When Pb₆CdSTe₆ [R3m] ((0001) plane strained biaxially by +0.75%) is calculated with HSE06 hybrid DFT (remark: without LO-TO splitting), the highest-frequency Γ mode without LO–TO splitting is 188 cm⁻¹.
When BiCuSeO [P4/nmm] is calculated with DFT (PBEsol) (remark: without LO-TO splitting), the highest-frequency Γ mode without LO–TO splitting is 416 cm⁻¹.